First-principles data

HSE06 predicts that Mn3Cu (space group Pm-3m) (remark: doubtful: the run may have ended in a false, metastable or unconverged electronic or spin state) has a total magnetic moment per atom of 1.05 μB per atom. WC gives triclinic CuGeF6 (space group P-1) (-1.5% biaxial strain in the (001) plane) a total magnetic moment per atom of 0.12 μB per atom. HSE06 gives monoclinic gadolinium sodium indium sulfide Gd3Na2InS6 (space group C2/m) a total magnetic moment per atom of 1.75 μB per atom. WC gives rhombohedral Zr2VW intermetallic (space group R-3m) a total magnetic moment per atom of 0.00 μB per atom.